CaAlSiN3 (CASN) (P21)
functional: DFT (r2SCAN)
average Bader charge of Ca: 1.50 e
average Bader charge of Al: 2.49 e
average Bader charge of Si: 3.16 e
average Bader charge of N: -2.39 e

BaCe2MnS5 (I4/mcm)
functional: DFT (r2SCAN)
theoretical density: 4.85 g/cc

Cl6Cs3Ru (C2/m)
functional: r2SCAN+rVV10
Curie temp.: 1.4 K
magnetic transition temperature (MFA): 1.8 K
Curie–Weiss temperature: 1.8 K
spin wave (SW) bandwidth WSW: 1.4 meV
spin stiffness D: 9.0 meV Å²
micromagnetic exchange constant: 0.01 pJ/m

Cl6CoLi2Mn (R3)
functional: r2SCAN+U shifted to the HSE06 gap
long-wavelength refractive index: 1.81
ε∞: 3.27
589 nm refractive index: 1.84
birefringence Δn at long wavelengths: 0.004
optical anisotropy Δn (589 nm): 0.006
νd: 35

Y5InAl2 (I4/mcm)
functional: DFT (r2SCAN)
formation energy: -0.5 eV atom⁻¹

CrMo4Ti (C2/m)
functional: DFT (r2SCAN)
average Bader charge of Ti: 1.20 e
average Bader charge of Mo: -0.32 e
average Bader charge of Cr: 0.09 e

Ni5O8 (R-3m)
functional: r2SCAN+U
average Bader charge of Ni: 1.46 e
average Bader charge of O: -0.91 e

Ba2BiO6V (Cmc21)
functional: DFT (r2SCAN)
per-atom electron population of the occupied Ba(5p) states: 5.9
band center ε_5p − E_VBM of occupied Ba states: -10.76 eV
per-atom electron population of the occupied Bi(6s) states: 1.7
band center ε_6s − E_VBM of occupied Bi states: -8.14 eV
per-atom electron population of the occupied Bi(6p) states: 1.5
band center ε_6p − E_VBM of occupied Bi states: -2.87 eV

Hf3S (Cmcm)
functional: DFT (r2SCAN)
D(EF) with spin-orbit interaction: 0.60 per eV per atom
cohesive energy with SOC: 6.03 eV atom⁻¹

BaLaB12 (Fm-3m)
functional: DFT (r2SCAN)
formation energy: -0.6 eV atom⁻¹

Cu8Sc3Y (P3m1)
functional: DFT (r2SCAN)
B0: 110 GPa

B2MnO6Si (R-3)
functional: r2SCAN+U
B-site Vzz: 2.87 ×10²¹ V/m²
η of the EFG at B: 0.00
B NQCC (absolute value): 2.82 MHz
frequency of the uppermost B NQR line: 1.41 MHz
O-site Vzz: -8.36 ×10²¹ V/m²
η of the EFG at O: 0.86